Compound & Space group & Case & Method & Remark & Result & experimental value \\
\hline
Sr3Au2Rh2Ge4 & C2/m, #12 & - & DFT (PBEsol) & - & density of states within about 0.4 eV of the Fermi level 0.457 states/eV per atom & - \\
tetrataenite (NiFe) & - & point defect Re_Ni, 6.25% Re-doped & r²SCAN+rVV10 & doubtful & density of states within about 0.4 eV of the Fermi level 0.647 states/eV per atom; spin polarisation near the Fermi level -45.92 %; net spin moment of the cell 53.39 μB; largest spin moment on one atom 2.926 μB & - \\
BaRh6Si4 & P-6m2, #187 & point defect Ge_Si (9-fold site), on 1 of 12 sublattice sites & BEEF-vdW & - & density of states within about 0.4 eV of the Fermi level 0.375 states/eV per atom & - \\
NbTe5 & Cmcm, #63 & point defect Hf_Nb, on 1 of 6 sublattice sites & r²SCAN+D3(BJ) & doubtful: the cells may differ in a second way, such as a distortion that only some of them made, so their differences needn't come from the stated change & density of states within about 0.4 eV of the Fermi level 0.347 states/eV per atom & - \\
La2BiTe & R-3m, #166 & - & MS-PBEl & - & density of states within about 0.4 eV of the Fermi level 0.467 states/eV per atom & - \\
TiMoSi3C5 & P3m1, #156 & point defect Bi_Ti, on 1 of 4 sublattice sites & HSE12s & - & density of states within about 0.4 eV of the Fermi level 0.172 states/eV per atom & - \\
In9SnBi2 & P4/mmm, #123 & neutral point defect Sn_In (site 3 of 4), supercell of 24 atoms & HISS & - & density of states within about 0.4 eV of the Fermi level 0.437 states/eV per atom & - \\
ZrNb2VN4 & Pmm2, #25 & point defect W_Nb (site 1 of 2), on 1 of 8 sublattice sites & AM05 & - & density of states within about 0.4 eV of the Fermi level 0.392 states/eV per atom & - \\
CaPt2Ga2 & P4/nmm & neutral Ca vacancy, 30-atom cell & DFT (PBEsol) & - & density of states within about 0.4 eV of the Fermi level 0.409 states/eV per atom & - \\
VPt4Pd2 & C2/m, #12 & neutral vanadium on the Pt site (next to 3 Pd, 8 Pt and 1 V), supercell of 28 atoms & HSE06 hybrid DFT & - & density of states within about 0.4 eV of the Fermi level 0.650 states/eV per atom & - \\
Mg4Ag5Bi & P4/mmm & Pb substituting for Bi, 1 in 4 & HSE12 & doubtful & density of states within about 0.4 eV of the Fermi level 0.216 states/eV per atom & - \\
AuZnGe & F-43m, #216 & point defect Hg_Au, on 1 of 8 sublattice sites & HSE06 hybrid DFT & - & density of states within about 0.4 eV of the Fermi level 0.244 states/eV per atom & - \\
FeNb2S6 & - & 2D form & r2SCAN meta-GGA & - & density of states within about 0.4 eV of the Fermi level 0.199 states/eV per atom; spin polarisation near the Fermi level -19.09 %; largest spin moment on one atom 2.528 μB & - \\
La2Rh4GaSn3 & C222, #21 & point defect Bi_Sn (4-fold site), on 1 of 9 sublattice sites & r2SCAN meta-GGA & - & density of states within about 0.4 eV of the Fermi level 0.640 states/eV per atom & - \\
paramontroseite VO2 & Pnma & - & TM & - & density of states within about 0.4 eV of the Fermi level 0.448 states/eV per atom; spin polarisation near the Fermi level 98.06 %; largest spin moment on one atom 1.034 μB & - \\
cubic perovskite KCuF3 & - & - & HSE06 hybrid DFT & - & density of states within about 0.4 eV of the Fermi level 0.274 states/eV per atom & - \\
HfTiPd4Al2 & P-6m2, #187 & - & DFT (PBEsol) & - & density of states within about 0.4 eV of the Fermi level 0.605 states/eV per atom & - \\
MgLa3Bi5 & P6_3/mcm, #193 & point defect Pb_Bi (8-fold site), on 1 of 20 sublattice sites & r2SCAN meta-GGA & - & density of states within about 0.4 eV of the Fermi level 0.548 states/eV per atom & - \\
TiSn3S4Te4 & C2/m, #12 & - & r²SCAN+D3(BJ) & - & density of states within about 0.4 eV of the Fermi level 0.336 states/eV per atom & - \\
Na2Li2PtO4 & Cm, #8 & - & r²SCAN+rVV10 & doubtful: a missing or small moment may come from starting with too little spin, or none & density of states within about 0.4 eV of the Fermi level 0.705 states/eV per atom & - \\
Ca3YAu4 & Im-3m & neutral O interstitial, 32-atom cell & optB86b-vdW & - & density of states within about 0.4 eV of the Fermi level 0.588 states/eV per atom & - \\
Mn3Ge & P6_3/mmc, #194 & - & TM & - & density of states within about 0.4 eV of the Fermi level 1.024 states/eV per atom; spin polarisation near the Fermi level 12.94 %; largest spin moment on one atom 1.642 μB & ordered moment 2.4 μB (D0_19, for Mn, 77 K, composition Mn3.4Ge) \\
SnTe2 & P6_3mc, #186 & point defect Al_Sn, on 1 of 8 sublattice sites & HSE06+D3(BJ) & - & density of states within about 0.4 eV of the Fermi level 0.328 states/eV per atom & - \\
ordered Ge1.75Si0.25C & P3m1, #156 & neutral point defect Si_Ge (site 5 of 7), supercell of 36 atoms & DFT (PBEsol) & - & density of states within about 0.4 eV of the Fermi level 0.242 states/eV per atom & - \\